Simulation summary

compound & symmetry & functional & states at the Fermi level [per eV per atom] \\
\hline
Mg3Pd2Au3 & Pmmm & r2SCAN & 0.32 \\
Mg2CoRh5B2 & P4/mbm & r2SCAN & 0.43 \\